{"formula": "YSc2Ru", "sg": "Immm", "xc": "DFT-r2SCAN", "volume [Å³/atom]": 22}
{"formula": "Sc1 Se6 Y3", "sg": "#148", "xc": "r2SCAN+rVV10", "VB1–VB2 splitting [eV]": 0.00}
{"formula": "Al1 Pd5 Sn1", "sg": "#123", "xc": "DFT-r2SCAN", "reflectivity at 450 nm [%]": 55, "reflectivity at 550 nm [%]": 58, "reflectivity at 633 nm [%]": 62, "reflectivity at 650 nm [%]": 63}
{"formula": "Ni1 Pd1 Pt4", "sg": "#123", "xc": "DFT-r2SCAN", "magnetic moment per atom [μ_B/atom]": 0.4}
{"formula": "ordered Ga0.5Al0.5O", "sg": "#166", "xc": "DFT-r2SCAN", "Re(ε) at 633 nm": 12, "ε″(633 nm)": 11}
{"formula": "C13H19NO4S", "sg": "#4", "xc": "r2SCAN with spin–orbit coupling", "valence-band spin splitting Δv [meV]": 0.00, "spin-splitting energy ΔE (CB) [meV]": 0.00}
{"formula": "Cs1 O5 Sr2 U1", "sg": "#71", "xc": "r2SCAN+U", "magnitude of ms(U) with SOC [μB]": 0.84}
{"formula": "Ge1 Nb1", "sg": "#198", "xc": "DFT-r2SCAN", "volume [Å³/atom]": 17}
{"formula": "Mn1 Np1 O6 Ra2", "sg": "#225", "xc": "r2SCAN+U", "E_hull [meV atom⁻¹]": 0.0, "density ρ [g/cm^3]": 8.99}
{"formula": "Sn3SeS3", "sg": "P21/m", "xc": "DFT-HSE06", "theoretical bandgap [eV]": 0.2}
{"formula": "Fr1 Nb1 S4", "sg": "#15", "xc": "r2SCAN+rVV10", "formation energy from the elements [eV/atom]": -1.0}
{"formula": "Ga1 Ge1 Na1 O4", "sg": "#82", "xc": "DFT-r2SCAN", "volume [Å³/atom]": 14}
{"formula": "Ca1 Ga2 S4", "sg": "#70", "xc": "DFT-r2SCAN", "44 component of the elastic stiffness tensor in Voigt notation [GPa]": 14.6, "55 component of the elastic stiffness tensor in Voigt notation [GPa]": 24.4, "66 component of the elastic stiffness tensor in Voigt notation [GPa]": 33.9}
{"formula": "Ca2 Ge4 Pt3", "sg": "#64", "xc": "DFT-r2SCAN", "width of the hyperbolic region [eV]": 0.00, "average interband dielectric loss factor ε″ over the 800–2500 nm band": 45}
{"formula": "Ge4 Ir3 Y2 Zn1", "sg": "#115", "xc": "DFT-r2SCAN", "shear modulus of elasticity [GPa]": 31.9, "Young's modulus [GPa]": 89.4, "Poisson coefficient": 0.40, "density ρ [g/cm^3]": 10.3, "inverse volume compressibility [GPa]": 147, "universal anisotropy": 0.54}
{"formula": "Hg1 Pu1 Rb1 Te3", "sg": "#11", "xc": "r2SCAN+rVV10", "electron occupation of the 4p subshell per rubidium atom": 6.0, "normalized first moment of the occupied Rb 4p projected density of states about the VBM [eV]": -11.63, "electron occupation of the 5d subshell per mercury atom": 9.9, "normalized first moment of the occupied Hg 5d projected density of states about the VBM [eV]": -7.55, "electron occupation of the 6d subshell per plutonium atom": 2.2, "electron occupation of the 5f subshell per plutonium atom": 5.4}
{"formula": "Al1 Ga1 Hf1 Zn1", "sg": "#47", "xc": "DFT-r2SCAN", "electric field gradient (EFG) Vzz at aluminum nuclei [×10²¹ V/m²]": 3.01, "aluminum electric field gradient (EFG) asymmetry parameter": 0.30, "modulus of the aluminum nuclear quadrupole coupling e²Qq/h [MHz]": 10.7, "highest pure quadrupole resonance frequency of aluminum [MHz]": 3.14}
{"formula": "ordered Mg0.75Cd0.25O", "sg": "#47", "xc": "DFT-r2SCAN", "shear modulus of elasticity [GPa]": 98.0, "Young's modulus [GPa]": 244, "Poisson coefficient": 0.25, "density ρ [g/cm^3]": 4.98, "inverse volume compressibility [GPa]": 160, "universal anisotropy": 0.15}
{"formula": "Sr2Ag5Ga3", "sg": "P-4m2", "xc": "DFT-r2SCAN", "maximum ρλ over the transport axes [×10⁻¹⁶ Ω m²]": 37.0}
{"formula": "Y4MnOS6", "sg": "P63mc", "xc": "DFT-r2SCAN", "modulus of the oxygen nuclear quadrupole coupling e²Qq/h [MHz]": 0.434, "highest pure quadrupole resonance frequency of oxygen [MHz]": 0.130}
{"formula": "Ac1 N1 O1", "sg": "#12", "xc": "r2SCAN shifted to the HSE06 gap", "refractive index along c* at a wavelength of 589 nm": 2.21, "RI at 589 nm (along b)": 3.23, "refractive index along the a axis at 589 nm": 4.31}
{"formula": "Cl4 F1 Ta1", "sg": "#82", "xc": "r2SCAN+rVV10", "compression modulus [GPa]": 11}
{"formula": "Cu1 Dy1 Pb1", "sg": "#194", "xc": "DFT-r2SCAN", "compression modulus [GPa]": 77}
{"formula": "LaRhPdAs2", "sg": "P4/nmm", "xc": "DFT-r2SCAN", "electron occupation of the 5d subshell per lanthanum atom": 2.1, "occupied La 5d band centre relative to EF [eV]": -2.70, "electron occupation of the 4f subshell per lanthanum atom": 0.2, "occupied La 4f band centre relative to EF [eV]": -1.88, "electron occupation of the 4d subshell per rhodium atom": 8.3, "occupied Rh 4d band centre relative to EF [eV]": -3.08}